Crystal & Space group & System & Functional & Remark & Result \\
\hline
Ge & - & Zr at an interstitial site ($\mathrm{Zr_{i}}$), at the energy minimum of the migration path & DFT (r2SCAN) & this method missed its lab check & Ω$_{rel}$ for q = +2 with E$_{F}$ at the valence-band maximum 26.0 Å3; relaxation volume in charge state +2 with the Fermi level at the conduction band minimum 40.9 Å3 \\
Si & - & N–Sn defect pair ($\mathrm{N_{i}}$–$\mathrm{Sn_{Si}}$), lowest-energy configuration for each charge state & DFT (r2SCAN) & - & Ω$_{rel}$ for q = -1 with E$_{F}$ at the valence-band maximum 13.6 Å3; relaxation volume in charge state -1 with the Fermi level at the conduction band minimum 16.4 Å3; minimum dE_f/dε over defect orientations for biaxial tensile strain in the (001) plane, q = -1, E$_{F}$ at the VBM -196 meV/%; upper bound over defect orientations of the formation energy change per unit tensile biaxial strain in the (001) plane, charge -1, Fermi level at VBM 82 meV/%; dE_f/dε for uniaxial stress ∥ [110] (ε > 0 in tension, q = -1, E$_{F}$ = E$_{VBM}$, min. over orientations) -117 meV/%; maximum strain derivative of the defect formation energy over orientations, uniaxial tension along [110], charge state -1, Fermi level at the VBM 98 meV/% \\
Zr$_{4}$Al$_{3}$ & P6/mmm & missing Zr atom (VZr), 2d Wyckoff site of Zr & DFT (r2SCAN) & - & relaxation volume V$_{rel}$ calculated with a supercell of 189 lattice sites -3.6 Å3; distance from the vacancy to the nearest Zr atom 3.13 Å \\
β-SiC & - & Au at an interstitial site ($\mathrm{Au_{i}}$), at the energy minimum of the migration path & hybrid DFT (HSE06) & not checked against measurements & Ω$_{rel}$ for q = +1 with E$_{F}$ at the valence-band maximum 17.2 Å3; relaxation volume in charge state +1 with the Fermi level at the conduction band minimum 16.8 Å3 \\
MgO & Fm-3m & Os on Mg's site, in its lowest form at each charge & hybrid DFT (HSE06) & not checked against measurements & Ω$_{rel}$ for q = +2 with E$_{F}$ at the valence-band maximum 5.2 Å3; relaxation volume in charge state +2 with the Fermi level at the conduction band minimum 25.8 Å3 \\
monoclinic ZrO2 & P21/c & Ag on Zr's site, in its lowest form at each charge & hybrid DFT (HSE06) & not checked against measurements & Ω$_{rel}$ for q = -3 with E$_{F}$ at the valence-band maximum 11.0 Å3; relaxation volume in charge state -3 with the Fermi level at the conduction band minimum 12.8 Å3; biaxial strain coefficient of the formation energy ((001) plane, tensile strain positive) in charge state -3, Fermi energy at the valence-band maximum -338 meV/%; dE_f/dε (uniaxial stress ∥ [100], tensile ε > 0, q = -3, E$_{F}$ = E$_{VBM}$) -159 meV/% \\
CuAl & C2/m & Cl substituting for Al in an off-center position, Al 2d site, unit cell with β = 125° & DFT (r2SCAN) & - & relaxation volume V$_{rel}$ calculated with a supercell of 240 lattice sites 10.3 Å3; d$_{min}$(defect–Cu) 2.30 Å; off-centre displacement of the Cl defect atom from its site 0.80 Å; Bader charge of the Cl defect atom -0.82 e \\
zinc-blende BN & - & vacancy–Al defect pair (VB–AlB), at the energy minimum of the migration path & DFT (PBEsol) & a rival form or path lies close; not checked against measurements & Ω$_{rel}$ for q = -3 with E$_{F}$ at the valence-band maximum 11.5 Å3; relaxation volume in charge state -3 with the Fermi level at the conduction band minimum 10.2 Å3 \\
L12 Al$_{3}$Sc & - & S substituting for Sc (SSc) & DFT (r2SCAN) & not checked against measurements & V$_{rel}$ 6.6 Å3; (dE_f/dε_∥)_min over orientations, (001) biaxial strain, tension positive -123 meV/%; biaxial strain coefficient of the defect formation energy ((001) plane, tensile positive), highest value over all orientations -31 meV/%; strain derivative of the defect formation energy for uniaxial stress along [100] (tensile strain positive), minimum over defect orientations -51 meV/%; strain derivative of the defect formation energy for uniaxial stress along [100] (tensile strain positive), maximum over defect orientations 25 meV/% \\
theta-Al$_{2}$O$_{3}$ & - & Ga at an interstitial site ($\mathrm{Ga_{i}}$), at the energy minimum of the migration path & DFT (PBEsol) & a rival form or path lies close; not checked against measurements & Ω$_{rel}$ for q = +1 with E$_{F}$ at the valence-band maximum 22.0 Å3; relaxation volume in charge state +1 with the Fermi level at the conduction band minimum 29.2 Å3 \\
monoclinic HfO2 & P21/c & C on O's site next to a vacancy of O, in its lowest form at each charge & hybrid DFT (HSE06) & not checked against measurements & Ω$_{rel}$ for q = -2 with E$_{F}$ at the valence-band maximum 6.1 Å3; relaxation volume in charge state -2 with the Fermi level at the conduction band minimum 6.0 Å3; biaxial strain coefficient of the formation energy ((001) plane, tensile strain positive) in charge state -2, Fermi energy at the valence-band maximum -128 meV/%; dE_f/dε (uniaxial stress ∥ [100], tensile ε > 0, q = -2, E$_{F}$ = E$_{VBM}$) -127 meV/% \\
Mo$_{3}$Si & Pm$\bar{3}$n & Mo-on-Si antisite (MoSi) & DFT (r2SCAN) & - & relaxation volume V$_{rel}$ calculated with a supercell of 216 lattice sites 6.3 Å3; d$_{min}$(defect–Mo) 2.77 Å; Bader charge of the Mo defect atom -0.03 e \\
hexagonal La$_{2}$O$_{3}$ & - & H at an interstitial site ($\mathrm{H_{i}}$), lowest-energy configuration for each charge state & DFT (r2SCAN) & not checked against measurements & Ω$_{rel}$ for q = +1 with E$_{F}$ at the valence-band maximum 5.9 Å3; relaxation volume in charge state +1 with the Fermi level at the conduction band minimum 6.2 Å3; biaxial strain coefficient of the formation energy ((001) plane, tensile strain positive) in charge state +1, Fermi energy at the valence-band maximum -52 meV/%; dE_f/dε for uniaxial stress ∥ [100] (ε > 0 in tension, q = +1, E$_{F}$ = E$_{VBM}$, min. over orientations) -43 meV/%; maximum strain derivative of the defect formation energy over orientations, uniaxial tension along [100], charge state +1, Fermi level at the VBM 7 meV/% \\
GaP & - & Li substituting for Ga (LiGa), lowest-energy configuration for each charge state & hybrid DFT (HSE06) & not checked against measurements & Ω$_{rel}$ for q = -1 with E$_{F}$ at the valence-band maximum 1.2 Å3; relaxation volume in charge state -1 with the Fermi level at the conduction band minimum 4.4 Å3; biaxial strain coefficient of the formation energy ((001) plane, tensile strain positive) in charge state -1, Fermi energy at the valence-band maximum -8 meV/%; dE_f/dε for uniaxial stress ∥ [110] (ε > 0 in tension, q = -1, E$_{F}$ = E$_{VBM}$, min. over orientations) -23 meV/%; maximum strain derivative of the defect formation energy over orientations, uniaxial tension along [110], charge state -1, Fermi level at the VBM 16 meV/% \\
beta-Ga$_{2}$O$_{3}$ & C2/m & Mn substituting for Ga (MnGa), lowest-energy configuration for each charge state & DD-r²SCAN & not checked against measurements & Ω$_{rel}$ for q = -1 with E$_{F}$ at the valence-band maximum 7.2 Å3; relaxation volume in charge state -1 with the Fermi level at the conduction band minimum 0.0 Å3 \\
CuAu-type InGaAs$_{2}$ & - & vacancy–P defect pair (VAs–PAs), ordered alloy, lowest-energy configuration along the migration path & hybrid DFT (HSE06) & a rival form or path lies close; not checked against measurements & Ω$_{rel}$ for q = +1 with E$_{F}$ at the valence-band maximum -13.5 Å3; relaxation volume in charge state +1 with the Fermi level at the conduction band minimum 3.2 Å3 \\
cubic Y$_{2}$O$_{3}$ & - & B at an interstitial site ($\mathrm{B_{i}}$), at the energy minimum of the migration path & DFT (r2SCAN) & a rival form or path lies close; an unsure charge correction; not checked against measurements & Ω$_{rel}$ for q = +3 with E$_{F}$ at the valence-band maximum 11.9 Å3; relaxation volume in charge state +3 with the Fermi level at the conduction band minimum 25.0 Å3 \\
alpha-MoSi$_{2}$ & - & P substituting for Mo (PMo) & RPBE & not checked against measurements & V$_{rel}$ 7.0 Å3; rate of change of formation energy with (001) in-plane biaxial tensile strain -138 meV/%; strain derivative of the defect formation energy for uniaxial stress along [100] (tensile strain positive), minimum over defect orientations -83 meV/%; strain derivative of the defect formation energy for uniaxial stress along [100] (tensile strain positive), maximum over defect orientations -21 meV/% \\
Al3Lu & Pm-3m & interstitial Al & DFT (r2SCAN) & another form has nearly the same energy & relaxation volume V$_{rel}$ calculated with a supercell of 216 lattice sites 24.8 Å3; d$_{min}$(defect–Al) 2.60 Å \\
CoSi$_{2}$ & Fm$\bar{3}$m & Hf substituting for Si (HfSi) & DFT (r2SCAN) & - & relaxation volume V$_{rel}$ calculated with a supercell of 192 lattice sites 12.0 Å3; d$_{min}$(defect–Co) 2.41 Å; Bader charge of the Hf defect atom 1.57 e \\
rock-salt TiC & Fm-3m & Sn on Ti's site & RPBE & not checked against measurements & V$_{rel}$ 7.0 Å3; rate of change of formation energy with (001) in-plane biaxial tensile strain -156 meV/%; strain derivative of the defect formation energy under uniaxial tension along [100] -63 meV/% \\
FeSi-type CoSi & - & Si-on-Co antisite (SiCo) & DFT (r2SCAN) & not checked against measurements & V$_{rel}$ 5.6 Å3; rate of change of formation energy with (001) in-plane biaxial tensile strain -106 meV/%; strain derivative of the defect formation energy under uniaxial tension along [100] -38 meV/% \\
HfZrO$_{4}$ & Pc & K at an interstitial site ($\mathrm{K_{i}}$), ordered alloy, lowest-energy configuration along the migration path & hybrid DFT (HSE06) & a rival form or path lies close; not checked against measurements & Ω$_{rel}$ for q = +1 with E$_{F}$ at the valence-band maximum 19.3 Å3; relaxation volume in charge state +1 with the Fermi level at the conduction band minimum 21.0 Å3 \\
C54 TiSi$_{2}$ & Fddd & vacancy–B defect pair (VSi–BSi), at the energy minimum of the migration path & RPBE & a rival form or path lies close; not checked against measurements & V$_{rel}$ -5.6 Å3 \\
C & Fd$\bar{3}$m & substitutional Be (BeC), lowest-energy configuration for each charge state & DD-r²SCAN & - & Ω$_{rel}$ for q = -1 with E$_{F}$ at the valence-band maximum 4.2 Å3; relaxation volume in charge state -1 with the Fermi level at the conduction band minimum 3.3 Å3; biaxial strain coefficient of the formation energy ((001) plane, tensile strain positive) in charge state -1, Fermi energy at the valence-band maximum -217 meV/%; dE_f/dε for uniaxial stress ∥ [110] (ε > 0 in tension, q = -1, E$_{F}$ = E$_{VBM}$, min. over orientations) -133 meV/%; maximum strain derivative of the defect formation energy over orientations, uniaxial tension along [110], charge state -1, Fermi level at the VBM -81 meV/% \\
Au & - & vacancy (VAu), at the energy minimum of the migration path & DFT (r2SCAN) & the same calculation in PBEsol missed its lab check & V$_{rel}$ -7.7 Å3 \\
bixbyite In$_{2}$O$_{3}$ & - & N–N defect pair (NO–NO), lowest-energy configuration for each charge state & DD-r²SCAN & not checked against measurements & Ω$_{rel}$ for q = +3 with E$_{F}$ at the valence-band maximum 13.6 Å3; relaxation volume in charge state +3 with the Fermi level at the conduction band minimum 30.6 Å3 \\
wurtzite ZnO & P63mc & Na on Zn's site, in its lowest form at each charge & DFT (r2SCAN) & not checked against measurements & Ω$_{rel}$ for q = -1 with E$_{F}$ at the valence-band maximum 4.1 Å3; relaxation volume in charge state -1 with the Fermi level at the conduction band minimum 2.4 Å3; biaxial strain coefficient of the formation energy ((001) plane, tensile strain positive) in charge state -1, Fermi energy at the valence-band maximum -40 meV/%; dE_f/dε (uniaxial stress ∥ [100], tensile ε > 0, q = -1, E$_{F}$ = E$_{VBM}$) -11 meV/% \\
Mo & Im-3m & Au on Mo's site & DFT (PBEsol) & this method missed its lab check & V$_{rel}$ 1.5 Å3; rate of change of formation energy with (110) in-plane biaxial tensile strain -28 meV/%; strain derivative of the defect formation energy under uniaxial tension along [100] -13 meV/% \\
GaAs & - & Ru at an interstitial site ($\mathrm{Ru_{i}}$), lowest-energy configuration for each charge state & DD-r²SCAN & - & Ω$_{rel}$ for q = +1 with E$_{F}$ at the valence-band maximum 7.5 Å3; relaxation volume in charge state +1 with the Fermi level at the conduction band minimum 25.8 Å3; minimum dE_f/dε over defect orientations for biaxial tensile strain in the (001) plane, q = +1, E$_{F}$ at the VBM -76 meV/%; upper bound over defect orientations of the formation energy change per unit tensile biaxial strain in the (001) plane, charge +1, Fermi level at VBM 32 meV/%; dE_f/dε for uniaxial stress ∥ [110] (ε > 0 in tension, q = +1, E$_{F}$ = E$_{VBM}$, min. over orientations) -38 meV/%; maximum strain derivative of the defect formation energy over orientations, uniaxial tension along [110], charge state +1, Fermi level at the VBM 16 meV/% \\
beta-Si$_{3}$N$_{4}$ & - & Si self-interstitial ($\mathrm{Si_{i}}$), lowest-energy configuration for each charge state & hybrid DFT (HSE06) & not checked against measurements & Ω$_{rel}$ for q = +1 with E$_{F}$ at the valence-band maximum 4.2 Å3; relaxation volume in charge state +1 with the Fermi level at the conduction band minimum 6.4 Å3 \\
AlN & - & Sr substituting for Al (SrAl), lowest-energy configuration for each charge state & DFT (r2SCAN) & not checked against measurements & relaxation volume ΔV$_{rel}$ of the 0 charge state 16.2 Å3; slope of the defect formation energy versus biaxial strain in the (001) plane (tensile positive) for charge state 0 -349 meV/%; dE_f/dε for uniaxial stress ∥ [100] (ε > 0 in tension, q = 0, min. over orientations) -132 meV/%; highest slope of formation energy vs. tensile strain among defect orientations, uniaxial stress along [100], charge 0 -109 meV/% \\